Task: estimate the MACE-MPA-0 (machine-learned potential) result for La₃ScO₄Cl₄ in I4mm.
Answer: volume 19 Å³ per atom

Task: estimate the PET-OMat-S (machine-learned potential) result for TiCrRu₂N₂ in P4mm.
Answer: volume 11 Å³ per atom

Task: estimate the DFT-PBE result for ordered Pb₂ZnSe₀.₅Te₂.₅ in Pm ((010) in-plane biaxial strain of -1.6%).
Answer: volume 34 Å³ per atom

Q: What does optB88-vdW give for Ti3GeO8 in P3m1?
A: The volume is 24 Å³ per atom.